Crystal & Space group & Functional & Remark & Result \\
\hline
V$_{2}$TaHfO$_{6}$ & R3 & r²SCAN & not the ground state & average DOS within approximately ±0.2 eV of the Fermi level 0.137 states/eV per atom; spin polarisation near the Fermi level -100 %; highest spin magnetic moment among all atomic sites 2.456 μ_B \\
SnSb$_{2}$Se$_{2}$Te$_{2}$ & I$\bar{4}$m2 & WC & doubtful & average DOS within approximately ±0.2 eV of the Fermi level 0.342 states/eV per atom \\